Calculated properties

| crystal | system | theory | remark | O Bader charge (ground state) [e] | net Bader charge of the core-ionized oxygen atom, core-hole charge included [e] | adsorbate's uptake of Bader electrons in response to core ionisation (overstates the charge transfer) | range of initial-state O 1s core-level shifts among like atoms (max − min) [eV] |
|---|---|---|---|---|---|---|---|
| α-cristobalite SiO<sub>2</sub>(101) with 4.9 Q³ silanols/nm² | O atom (in C5H7CuO2; bonded to C and Cu; one of 2 alike) of the adsorbed product of the step O-H* + Cu(acac)2 → O-Cu(acac)* + Hacac, coverage 0.61 per nm² | r²SCAN on r²SCAN+rVV10 geometries | the product may have lower forms | -1.14 | -0.70 | 0.25 | 0.08 |